r²SCAN+rVV10 predicts that RbLiPuBr5 (C2/c) has a Js of 0.21 T.

DFT-r2SCAN predicts that tetragonal Ru₄CuGa₅ (P4/mmm) has a Js of 0.029 T and a P(EF) of -15 %.